Calculations on NiCuAl2 (P4/mmm) (-1% biaxial strain in the (100) plane) with DFT-PBEsol yield a near-Fermi-level density of states (DOS, window half-width ≈ 0.2 eV) of 0.226 states/eV per atom, an average Fermi velocity of 9.280 10⁵ m/s, a strain energy Es of 0.988 meV/atom and a mean in-plane stress (negative in compression) of -1.112 GPa. Calculations on Fe3MnPtNi (P3m1) with DFT-PBE yield a near-Fermi-level density of states (DOS, window half-width ≈ 0.2 eV) of 1.087 states/eV per atom, a spin polarization ratio near the Fermi energy of 8.70 % and a largest local magnetic moment (spin contribution) of 2.426 μ_B.